Relaxed structures from a DFT study of the aqueous oxidation of the Si-Si bond of SiH2(OH)-SiH3 (a cluster model of silicon) by H2SO5; 3 further explicit waters, its parts already together, multistep oxidation

They can include metastable forms and fragments. Learned potentials proposed many of the starting structures.

The reactants' complex (14 H, 9 O, 1 S and 2 Si atoms, singlet), relaxed in B3LYP-D4 in a continuum of water:
26
pbc="F F F"
O -0.43 -1.517 -0.786
Si 0.673 -2.778 -0.742
Si 2.753 -2.101 0.121
O -1.414 3.105 -1.031
O -0.298 2.678 -0.23
S 0.855 1.941 -1.171
O 1.38 2.955 -2.058
O 1.749 1.516 -0.105
O 0.179 0.854 -1.87
O 0.51 0.658 2.251
O -1.561 -0.415 1.246
O -3.142 1.343 0.086
H -2.115 2.474 -0.71
H 0.044 -3.801 0.128
H 0.836 -3.342 -2.108
H 3.627 -3.298 0.259
H 3.418 -1.133 -0.788
H 2.586 -1.475 1.459
H -3.726 0.879 -0.538
H 1.026 0.96 1.47
H 1.05 -0.042 2.653
H -0.171 -0.671 -1.238
H -1.168 -0.929 0.458
H -2.174 0.284 0.852
H -3.74 1.8 0.702
H -0.748 0.053 1.693

The products' complex (14 H, 9 O, 1 S and 2 Si atoms, singlet), relaxed in B3LYP-D4 in a continuum of water:
26
pbc="F F F"
O 0.604 1.663 -0.016
Si 2.057 0.952 -0.314
Si 2.054 -1.256 -2.483
O 1.795 -0.542 -0.991
O -1.56 1.365 -1.542
S -2.663 0.43 -0.873
O -3.809 0.573 -1.743
O -2.113 -0.937 -0.88
O -2.87 0.925 0.489
O -0.796 1.412 2.216
O -0.114 -1.893 0.429
O -0.03 -1.102 2.79
H 0.199 1.637 0.899
H 2.787 0.76 0.953
H 2.782 1.772 -1.302
H 3.328 -2.007 -2.445
H 2.11 -0.197 -3.516
H 0.919 -2.173 -2.723
H -0.736 1.456 -0.974
H -0.098 -1.579 1.445
H -1.637 1.295 1.714
H -0.937 2.146 2.833
H 0.663 -1.481 -0.03
H -0.935 -1.504 -0.029
H -0.332 -0.157 2.734
H -0.669 -1.556 3.36

The reactants' complex (14 H, 9 O, 1 S and 2 Si atoms, singlet), relaxed in B3LYP-D4 in a continuum of water:
26
pbc="F F F"
O 0.317 -0.029 1.933
Si 0.555 -1.691 1.553
Si -1.546 -2.686 1.215
O -0.645 -0.677 -0.991
O -1.621 0.292 -1.414
S -1.349 1.731 -0.642
O -2.453 2.505 -1.151
O -0.019 2.164 -1.031
O -1.439 1.422 0.79
O 1.63 1.235 3.588
O 0.957 -0.778 -3.044
O 1.024 1.881 -3.622
H -0.022 -0.72 -1.794
H 1.261 -2.18 2.76
H 1.468 -1.776 0.393
H -1.508 -3.547 0.008
H -1.887 -3.529 2.391
H -2.58 -1.634 1.067
H 0.674 2.124 -2.739
H 2.116 1.965 3.168
H 1.051 1.654 4.248
H -0.373 0.559 1.459
H 1.04 0.161 -3.355
H 0.554 -1.26 -3.782
H 1.906 2.281 -3.664
H 0.887 0.532 2.654

An intermediate (14 H, 9 O, 1 S and 2 Si atoms, singlet), relaxed in B3LYP-D4 in a continuum of water:
26
pbc="F F F"
O 2.242 -0.886 1.542
Si 1.407 -0.469 -0.587
Si 1.805 1.777 -0.022
O 0.759 -0.065 -2.17
O 0.375 -1.29 -2.874
S -1.213 -1.189 -3.31
O -1.343 -0.004 -4.128
O -1.366 -2.46 -3.98
O -1.964 -1.101 -2.048
O -2.279 0.919 -0.544
O 0.523 0.146 3.338
O -1.877 0.013 1.803
H 3.145 -0.593 1.743
H 0.278 -1.189 0.03
H 2.558 -1.327 -0.939
H 0.904 2.177 1.089
H 3.212 1.944 0.429
H 1.565 2.694 -1.168
H -1.659 1.641 -0.755
H -2.113 0.142 -1.201
H 1.665 -0.524 2.269
H -2.088 0.581 0.417
H 0.367 -0.41 4.116
H -0.326 0.136 2.844
H -1.964 -0.954 1.73
H -2.613 0.287 2.377
